{"compound": "BeGaAsTe", "space_group": "R3m", "method": "r2SCAN+rVV10", "bulk modulus K [GPa]": 67}
{"compound": "Rb2PdSnTe4", "space_group": "I4/mcm", "method": "r2SCAN+rVV10", "bulk modulus K [GPa]": 21}
{"compound": "Sr2AgHg2(AsO4)3", "space_group": "I41/acd", "method": "DFT-r2SCAN", "bulk modulus K [GPa]": 94}
{"compound": "MgZn4Te5", "space_group": "P3m1", "method": "r2SCAN+rVV10", "bulk modulus K [GPa]": 49}
{"compound": "W2RhPt3", "space_group": "C2", "method": "DFT-r2SCAN", "bulk modulus K [GPa]": 315}
{"compound": "Ni4Be3Ga", "space_group": "Im-3m", "method": "DFT-PBEsol", "bulk modulus K [GPa]": 192}
{"compound": "Bi2SnS4", "space_group": "R-3m", "method": "r2SCAN+rVV10", "bulk modulus K [GPa]": 39}
{"compound": "Ac2CrO6", "space_group": "C2/c", "method": "r2SCAN+U", "bulk modulus K [GPa]": 98}
{"compound": "Ca4(O2)F6", "space_group": "P63/mmc", "method": "r2SCAN+rVV10", "bulk modulus K [GPa]": 90}
{"compound": "NaMgPd3Hg4", "space_group": "P6/mmm", "method": "DFT-r2SCAN", "bulk modulus K [GPa]": 66}
{"compound": "ordered WBSe2.75S0.25", "space_group": "P-3m1", "method": "r2SCAN+rVV10", "bulk modulus K [GPa]": 52}
{"compound": "NiTa2O6", "space_group": "P321", "method": "r2SCAN+U", "bulk modulus K [GPa]": 200}
{"compound": "BaSr2Pt3H12", "space_group": "C2/c", "method": "r2SCAN+rVV10", "bulk modulus K [GPa]": 43}
{"compound": "BaNbO2N", "space_group": "Pmc21", "method": "DFT-r2SCAN", "bulk modulus K [GPa]": 102}
{"compound": "Y4Sc3Mg", "space_group": "P-6m2", "method": "DFT-PBEsol", "bulk modulus K [GPa]": 45}
{"compound": "NiBeSi", "space_group": "Pnma", "method": "DFT-r2SCAN", "bulk modulus K [GPa]": 178}
{"compound": "BeCO3", "space_group": "R-3c", "method": "DFT-r2SCAN", "bulk modulus K [GPa]": 169}
{"compound": "BaBeSiSe4", "space_group": "Ama2", "method": "DFT-r2SCAN", "bulk modulus K [GPa]": 36}
{"compound": "ErSi", "space_group": "Pnma", "method": "r2SCAN+rVV10", "bulk modulus K [GPa]": 102}
{"compound": "CsK2As", "space_group": "Fm-3m", "method": "r2SCAN+rVV10", "bulk modulus K [GPa]": 18}
{"compound": "Nd2AlTiO5N", "space_group": "P21/m", "method": "r2SCAN+rVV10", "bulk modulus K [GPa]": 211}
{"compound": "CuIrO2", "space_group": "R-3m", "method": "r2SCAN+U", "bulk modulus K [GPa]": 192}
{"compound": "Zr2Nb3Co4CuSn5", "space_group": "I-4m2", "method": "DFT-r2SCAN", "bulk modulus K [GPa]": 149}
{"compound": "NaSnP", "space_group": "P63mc", "method": "r2SCAN+rVV10", "bulk modulus K [GPa]": 36}
{"compound": "PON", "space_group": "P41", "expt.": "PON (cristobalite-type, I-42d): bulk modulus = 59.8 GPa (single crystal, 298 K, fourth-order Birch-Murnaghan fit to 55 GPa, single-crystal X-ray diffraction)", "method": "DFT-r2SCAN", "bulk modulus K [GPa]": 45}
{"compound": "η-carbide-type Ti3Cu3O", "method": "DFT-r2SCAN", "bulk modulus K [GPa]": 167}
{"compound": "ReAlGe", "space_group": "I4mm", "method": "DFT-r2SCAN", "bulk modulus K [GPa]": 207}
{"compound": "LiSc2O3", "space_group": "P-3m1", "method": "DFT-r2SCAN", "bulk modulus K [GPa]": 131}
{"compound": "Pd2PtCdIn2", "space_group": "Pmc21", "method": "DFT-r2SCAN", "bulk modulus K [GPa]": 138}
{"compound": "HgP2", "space_group": "Pna21", "method": "r2SCAN+rVV10", "bulk modulus K [GPa]": 67}
{"compound": "Li5Cu2Al2", "space_group": "P-3m1", "method": "DFT-r2SCAN", "bulk modulus K [GPa]": 45}
{"compound": "ZnGaAl", "space_group": "P3m1", "method": "DFT-PBEsol", "bulk modulus K [GPa]": 74}